compound; symmetry; case; functional; remark; ΔE_sub [eV]
Zr2Br5Cl; #38; Ti_Zr center, site fraction 1/8; r2SCAN+rVV10; doubtful: it includes the strain energy of another functional's geometry; 0.4